alpha-quartz SiO2 (space group P3221), Hf on Si's site next to interstitial Li by HSE06 (remark: the host may rearrange around Hf_Si–Li_i(-1); shallow levels aren't counted) => most negative thermodynamically stable charge state -1 e
monoclinic HfO2 (space group P2_1/c), magnesium–hydrogen complex (Mg_Hf–H_i) by HSE06 (remark: shallow levels aren't counted) => most negative thermodynamically stable charge state -3 e